Calculations on MgB2 on top of diamond (110) with r2SCAN yield an interface energy per unit area of 4.06 J/m^2.